Computed values

- La2Ni (C2/m): PET-OMat-S (machine-learned potential) wavenumber of the lowest-lying optical phonon at the Brillouin zone centre (negative if imaginary) 36.18 cm^-1
- ThCsS2F (P21/m, No. 11): PET-MAD-S 1.6 (machine-learned potential) wavenumber of the lowest-lying optical phonon at the Brillouin zone centre (negative if imaginary) 23.94 cm^-1
- Hf2CoCuGe2 (P3m1): PET-OMat-S (machine-learned potential) wavenumber of the lowest-lying optical phonon at the Brillouin zone centre (negative if imaginary) 108.2 cm^-1
- Ag2CrGaF8 (Cmmm): GGA-PBEsol wavenumber of the lowest-lying optical phonon at the Brillouin zone centre (negative if imaginary) 15.74 cm^-1
- Zn3AuPt2Y3 (P-62m, No. 189): GGA-PBEsol wavenumber of the lowest-lying optical phonon at the Brillouin zone centre (negative if imaginary) 76.38 cm^-1
- cesium hexachloroosmate (Fm-3m, No. 225): GGA-PBEsol wavenumber of the lowest-lying optical phonon at the Brillouin zone centre (negative if imaginary) 50.14 cm^-1
- GaInCa3 (Cmcm, No. 63): MACE-MPA-0 (machine-learned potential) wavenumber of the lowest-lying optical phonon at the Brillouin zone centre (negative if imaginary) 27.53 cm^-1
- MoNi2Si3 (R3m): GGA-PBEsol wavenumber of the lowest-lying optical phonon at the Brillouin zone centre (negative if imaginary) 122.7 cm^-1
- Zn2MgS2Te (Imm2, No. 44): GGA-PBEsol wavenumber of the lowest-lying optical phonon at the Brillouin zone centre (negative if imaginary) 54.15 cm^-1
- La2Mg2Sb2N (I4/mmm, No. 139): GGA-PBEsol wavenumber of the lowest-lying optical phonon at the Brillouin zone centre (negative if imaginary) 71.06 cm^-1
- PdY2As2 (P63mc, No. 186): PET-OMat-S (machine-learned potential) wavenumber of the lowest-lying optical phonon at the Brillouin zone centre (negative if imaginary) 50.63 cm^-1
- CoNiCu6 (R3m): EAM (force field) wavenumber of the lowest-lying optical phonon at the Brillouin zone centre (negative if imaginary) 42.98 cm^-1
- AlGaSrSe4 (P4/nbm, No. 125): PET-OMat-S (machine-learned potential) wavenumber of the lowest-lying optical phonon at the Brillouin zone centre (negative if imaginary) 44.61 cm^-1
- AlCoMnB2 (Amm2, No. 38): SevenNet-l3i5 (machine-learned potential) wavenumber of the lowest-lying optical phonon at the Brillouin zone centre (negative if imaginary) 179.2 cm^-1
- Al3MoTi2 (Cmmm, No. 65): EAM (force field) wavenumber of the lowest-lying optical phonon at the Brillouin zone centre (negative if imaginary) 121.3 cm^-1
- CuAgMg (P4/nmm, No. 129): GGA-PBEsol wavenumber of the lowest-lying optical phonon at the Brillouin zone centre (negative if imaginary) 82.45 cm^-1